Computed values

| Formula | Symmetry | Case | Method | Remark | Effective mass of electrons [m_e] | experimental value |
|---|---|---|---|---|---|---|
| Pb2TiZrO6 | Pmm2, No. 25 | - | GGA-PBE | doubtful | 1.18 | - |
| trigonal kalsilite (KAlSiO4) | - | under biaxial strain of -1% in the (0001) plane | GLLB-SC | - | 0.54 | - |
| Rb2FCl | P4/mmm, No. 123 | - | MS2 | - | 0.49 | - |
| 6H-SiC | P6_3mc, No. 186 | under biaxial strain of +2% in the (0001) plane | GGA-PBE | doubtful: the result may have an error that comes from the set-up or the analysis | 0.45 | unstrained SiC (6H, P63mc): electron mass 0.61 m_e |